Calculated properties

Formula & System & Method & Remark & Site-averaged Hf polar displacement δ$_{a}$ [angstrom] & Site-averaged Hf polar displacement δ$_{b}$ [angstrom] & avg. Hf polar shift ∥ c [angstrom] \\
\hline
perovskite SrHfO$_{3}$ with 1 W substituting for Hf and 1 Sr vacancy per 8 formula units & most stable configuration found, fully relaxed, P1 symmetry, pseudocubic a ≤ b ≤ c & PBEsol & not checked against measurements; includes local shifts around the defects & 0.012 & 0.012 & 0.033 \\